First-principles data

r²SCAN+rVV10 predicts that a 2-atom In cluster on hydroxylated monoclinic HfO2(-111), with 2.3 terminal OH and 2.3 bridging OH per nm² (lowest flat-lying form) has a shortest In-In bond length in the cluster of 3.42 Å, a minimum distance to surface O atoms of 2.35 Å, a net Bader charge of the cluster of 0.43 e, a net spin magnetization of the cluster by Hirshfeld partitioning of 0.0 μB and a metal–support adhesion energy of the whole cluster, with the free cluster held in its adsorbed shape (positive if bound) of 2.19 eV.